Compound  Space group  System  Method  Total germanium spin population [electrons]  Total silicon spin population [electrons]  Total vanadium spin population [electrons]
zinc-blende SiGe  F-43m  interstitial vanadium (V, which isn't a vacancy), an ordered alloy, charge +2, spin 3/2, about Td symmetry  DD-PBE0 on HSE06 geometries  0.56  0.19  2.25